In2Al5 (space group C2/m), +0.5% (100) biaxial strain | GGA-PBEsol | density of states within about 0.2 eV of the Fermi energy: 0.388 states/eV per atom
ordered Ta0.75Nb0.25C (space group Pmm2), ε_[001] = +0.5%, uniaxial | GGA-PBE | density of states within about 0.2 eV of the Fermi energy: 0.849 states/eV per atom | energy relative to the unstrained structure: 0.375 meV atom⁻¹ | uniaxial stress (tension positive): 2.160 GPa
Ce3Ga (space group Pm-3m), P = 0.5 GPa | PBE+SOC | density of states within about 0.2 eV of the Fermi energy: 2.839 states/eV per atom | ⟨v_F⟩: 1.416 10⁵ m/s
Sb2MnFeO6 (space group R3) | revPBE | density of states within about 0.2 eV of the Fermi energy: 0.326 states/eV per atom | spin polarisation near the Fermi level: -100 % | largest atomic spin magnetic moment: 3.589 Bohr magnetons
γ-molybdenum monocarbide (space group P-6m2), under +1.5% shear between [1-100] and [11-20] | PW91 | density of states within about 0.2 eV of the Fermi energy: 0.213 states/eV per atom | ⟨v_F⟩: 5.565 10⁵ m/s
MnNiAs2 (space group P-3m1) | optB88-vdW (remark: not the ground state) | density of states within about 0.2 eV of the Fermi energy: 0.601 states/eV per atom | ⟨v_F⟩: 4.649 10⁵ m/s | spin polarisation near the Fermi level: -22.47 % | largest atomic spin magnetic moment: 2.519 Bohr magnetons
FeRe2CSn (space group P4/mmm) | revPBE (remark: not the ground state) | density of states within about 0.2 eV of the Fermi energy: 0.815 states/eV per atom | spin polarisation near the Fermi level: -28.17 % | largest atomic spin magnetic moment: 1.620 Bohr magnetons
AlB2-type niobium diboride | AM05 | density of states within about 0.2 eV of the Fermi energy: 0.325 states/eV per atom | ⟨v_F⟩: 8.426 10⁵ m/s
anti-NiAs-type niobium mononitride | r²SCAN | density of states within about 0.2 eV of the Fermi energy: 0.283 states/eV per atom
A15 V3Ge (space group Pm-3n) | AM05 | density of states within about 0.2 eV of the Fermi energy: 1.556 states/eV per atom
Ga2Cu (space group P-3m1), with the lattice vectors of Al2Cu | PW91 | density of states within about 0.2 eV of the Fermi energy: 0.276 states/eV per atom | ⟨v_F⟩: 10.59 10⁵ m/s
ZrCr4N5 (space group R-3m) | GGA-PBE | density of states within about 0.2 eV of the Fermi energy: 0.583 states/eV per atom | spin polarisation near the Fermi level: 49.99 % | largest atomic spin magnetic moment: 2.608 Bohr magnetons
Co4Al3Fe (space group P4/mmm), +3% (100) biaxial strain | r²SCAN (remark: doubtful) | density of states within about 0.2 eV of the Fermi energy: 0.408 states/eV per atom | spin polarisation near the Fermi level: 4.01 %
V2CSi (space group R-3m), +2.25% biaxial strain in the (0001) plane | rSCAN (remark: doubtful: the average over energy may be far from the value at the Fermi level itself, and can even change the other way) | density of states within about 0.2 eV of the Fermi energy: 0.996 states/eV per atom
Ga2Al2N3Sb (space group Pm), on the lattice of Ga2Al2N3As | GGA-PBEsol | density of states within about 0.2 eV of the Fermi energy: 0.119 states/eV per atom
Ag2PbGeS4 (space group C2/m) | r²SCAN | density of states within about 0.2 eV of the Fermi energy: 0.288 states/eV per atom
WVC2 (space group Pmm2), +3% biaxial strain in the (001) plane, other dimensions held | GGA-PBE | density of states within about 0.2 eV of the Fermi energy: 0.774 states/eV per atom | ⟨v_F⟩: 2.903 10⁵ m/s
TaAlN2 (space group P-3m1) | GGA-PBE | density of states within about 0.2 eV of the Fermi energy: 0.219 states/eV per atom | ⟨v_F⟩: 5.157 10⁵ m/s
LaOs3Pb2 (space group P6/mmm) | r²SCAN | density of states within about 0.2 eV of the Fermi energy: 0.891 states/eV per atom | spin polarisation near the Fermi level: -29.56 % | largest atomic spin magnetic moment: 0.841 Bohr magnetons
WCrSi4 (space group Cmmm), +0.8% (001) biaxial strain | WC | density of states within about 0.2 eV of the Fermi energy: 0.111 states/eV per atom
AlVS4 (space group P-6m2), on the lattice of CrVS4 | PBE+D3(BJ) | density of states within about 0.2 eV of the Fermi energy: 0.554 states/eV per atom | spin polarisation near the Fermi level: -6.51 % | largest atomic spin magnetic moment: 0.529 Bohr magnetons
Ta3Mo (space group P4/mmm) | GGA-PBE | density of states within about 0.2 eV of the Fermi energy: 1.091 states/eV per atom
Sn2SSe2Te (space group P3m1), +2% biaxial strain in the (0001) plane | LDA | density of states within about 0.2 eV of the Fermi energy: 0.254 states/eV per atom
ZnTe (zinc telluride) (space group P63/mmc) | GGA-PBEsol | density of states within about 0.2 eV of the Fermi energy: 0.289 states/eV per atom | ⟨v_F⟩: 5.135 10⁵ m/s
L21-TiNi2Al | r²SCAN | density of states within about 0.2 eV of the Fermi energy: 0.817 states/eV per atom | ⟨v_F⟩: 3.241 10⁵ m/s
Ba2RuTaO6 (space group P4/mmm), +1% (001) biaxial strain | GGA-PBEsol | density of states within about 0.2 eV of the Fermi energy: 0.302 states/eV per atom | spin polarisation near the Fermi level: -34.22 % | largest atomic spin magnetic moment: 0.853 Bohr magnetons | energy relative to the unstrained structure: 3.320 meV atom⁻¹ | mean biaxial stress (tension positive): 4.016 GPa
Ta4MoWCo2 (space group P4/mmm) | GGA-PBEsol | density of states within about 0.2 eV of the Fermi energy: 0.690 states/eV per atom | spin polarisation near the Fermi level: 38.04 % | largest atomic spin magnetic moment: 0.954 Bohr magnetons
Ti2MoVSi4 (space group Pmm2) | r²SCAN | density of states within about 0.2 eV of the Fermi energy: 0.548 states/eV per atom
TaNb2N3 (space group Immm) | SCAN | density of states within about 0.2 eV of the Fermi energy: 0.421 states/eV per atom
TiMoN2 (space group P-6m2), ε_[1-100] = +2.4%, uniaxial | revPBE | density of states within about 0.2 eV of the Fermi energy: 0.618 states/eV per atom | ⟨v_F⟩: 2.621 10⁵ m/s
Cd2BiCl (space group R-3m) | r²SCAN | density of states within about 0.2 eV of the Fermi energy: 0.270 states/eV per atom | ⟨v_F⟩: 7.168 10⁵ m/s
CdB4Si (space group Pmmm) | LDA | density of states within about 0.2 eV of the Fermi energy: 0.218 states/eV per atom